Calculated properties

Calculations on Ag2CuSn (P3m1) (at 10 GPa) with vdW-DF-C09 (remark: doubtful) yield a mean Fermi velocity of 10.56 10⁵ m/s.
Calculations on FePtMn (Imm2) with DFT-PBE (remark: not the ground state) yield a mean Fermi velocity of 3.430 10⁵ m/s and a largest spin moment on one atom of 3.308 μB.
With DFT-PBEsol, we obtain for SiGe (P63/mmc) a mean Fermi velocity of 11.67 10⁵ m/s and an energy relative to the Pm structure of 261.6 meV/atom.
With SCAN, we obtain for Sb (Pm-3m) a mean Fermi velocity of 16.33 10⁵ m/s.
With DFT-PBE, we obtain for BiAlPAs (Pmm2) a mean Fermi velocity of 5.268 10⁵ m/s.
With SCAN, we obtain for LuIn<sub>3</sub> intermetallic (Pm-3m) (remark: doubtful) a mean Fermi velocity of 7.387 10⁵ m/s.
Calculations on NbAl (Cmmm) with WC (remark: doubtful) yield a mean Fermi velocity of 5.429 10⁵ m/s.
Calculations on AgIn (P3m1) with DFT-PBE yield a mean Fermi velocity of 9.295 10⁵ m/s.
With DFT-PBE, we obtain for AuAg<sub>3</sub> intermetallic (Cmmm) (+1.5% uniaxial strain along [001]) (remark: doubtful) a mean Fermi velocity of 11.20 10⁵ m/s and an energy relative to the unstrained cell of 1.470 meV/atom.
With DFT (LDA), we obtain for SrCuOS (Pmmm) a mean Fermi velocity of 5.042 10⁵ m/s.
With DFT-PBEsol, we obtain for PtAu intermetallic (P-6m2) a mean Fermi velocity of 7.292 10⁵ m/s and an energy relative to the Pm structure of -7.89 meV/atom.
With DFT-PBE, we obtain for CuZr (Pm-3m) (+3% biaxial strain in the (111) plane, other dimensions held) a mean Fermi velocity of 2.920 10⁵ m/s, a spin polarisation near the Fermi level of -11.05 %, a largest spin moment on one atom of 0.228 μB, an energy relative to the unstrained cell of 22.64 meV/atom and a mean in-plane stress, positive in tension of 6.830 GPa.
With DFT-PBE, we obtain for FeCoPt intermetallic (I4mm) (on the lattice of FeCoNi) a mean Fermi velocity of 3.262 10⁵ m/s and a largest spin moment on one atom of 2.513 μB.
Calculations on fcc silver with PBE+rVV10L yield a mean Fermi velocity of 14.19 10⁵ m/s.
With DFT-PBEsol, we obtain for Fe<sub>2</sub>CoPd intermetallic (P4/mmm) a mean Fermi velocity of 3.605 10⁵ m/s and a largest spin moment on one atom of 2.711 μB.
With DFT (LDA), we obtain for palladium disulfide (P-3m1) (remark: doubtful) a mean Fermi velocity of 4.429 10⁵ m/s.